Computed values

formula  symmetry  case  method  substitution energy [eV]
C1 N2 Nb2 W1  No. 156  substitutional P on the C site, 1 of 4 replaced  PET-MAD-S 1.6 (machine-learned potential)  1.21